* IrTa (Pmma), indium substitutional on tantalum (site 1 of 2), 1 in 12: PET-OMat-S (machine-learned potential) ΔE_sub 1.33 eV